DFT results

[DFT-r2SCAN] amorphous-phase InGaZnO4, Ga atom (bonded to 4 O; 3.31 Å from the defect) at interstitial H (charge +1; as a hydroxyl; nearest metals Zn at 2.3 Å, Zn at 2.3 Å, Zn at 2.6 Å, Zn at 2.6 Å and In at 2.8 Å) (remark: not checked against measurements; a learned potential made the glass; without the cell's charged background, about 0.2 eV higher per unit of positive charge; with the core hole its sign may differ): initial-state contribution to the Ga 1s binding energy shift from the average over Ga atoms in the defect-free film = 0.03 eV, initial-state Ga 1s core-level binding energy shift relative to the same atom in the defect-free structure = 0.16 eV